First-principles data

Compound; Symmetry; Theory; Mean atomic volume [Å^3/atom]
Ba₂PtO₄; Pbam; DFT-PBEsol; 15.8
ordered Mg₀.₅Hg₀.₂₅Zn₀.₂₅Se; Pmm2; DFT (LDA); 24.9